AsBi<sub>2</sub>O<sub>8</sub>V (I-4, tetragonal), +1.6% (110) biaxial strain, out-of-plane dimension fixed by GGA-PBEsol -> calculated band gap 2.41 eV
Ba<sub>2</sub>O<sub>6</sub>PbTi (P4mm, tetragonal) by HSE -> calculated band gap 2.11 eV
GeHfO4 (Cmmm) by r2SCAN0 -> calculated band gap 4.35 eV
In3Ga2AlP6 (Cm), +2% uniaxial strain along [100], other dimensions held by PBEsol+D3(BJ) -> calculated band gap 0.79 eV
Al<sub>5</sub>Co<sub>3</sub>Ir<sub>2</sub> (P-6m2, hexagonal) by LDA -> calculated band gap 0.00 eV
ordered Ta<sub>0.5</sub>Nb<sub>0.5</sub>Ru (I4/mmm, tetragonal) by GGA-PBE -> calculated band gap 0.00 eV
YNb (Cm) by LDA -> calculated band gap 0.00 eV
2H-AlCuO<sub>2</sub>, under 15 GPa by GLLB-SC -> calculated band gap 3.66 eV
N<sub>3</sub>Nb<sub>2</sub>Ta (P-6m2, hexagonal) by AM05 -> calculated band gap 0.00 eV
lithium niobite (LiNbO<sub>2</sub>), under 4.5 GPa by PBE+SOC -> calculated band gap 1.60 eV
In<sub>2</sub>N<sub>3</sub>Y (Immm, orthorhombic), +1.6% (001) biaxial strain, out-of-plane dimension fixed by rSCAN -> calculated band gap 0.58 eV
β-MnO<sub>2</sub>, +2.25% strain applied along the [110] axis by LDA -> calculated band gap 0.00 eV; vs experimental value: unstrained MnO2 (β, P42/mnm): band gap 0.26 eV
BaGa2ZrO6 (R32) by PBE0@PBE -> calculated band gap 5.15 eV
Ce<sub>3</sub>O<sub>8</sub>Zr (C2/c, monoclinic), (010)-plane biaxial strain: +3.6% by r2SCAN+SOC -> calculated band gap 1.90 eV
MoS<sub>8</sub>SnW<sub>2</sub> (P3m1, trigonal), -3% strain applied along the [11-20] axis by GFN1-xTB (tight binding) (remark: doubtful: it relaxed to a cell whose proportions differ from the given one's by over 8%) -> calculated band gap 0.34 eV
HfGeSi2O8 (Cmm2) by HSE -> calculated band gap 4.58 eV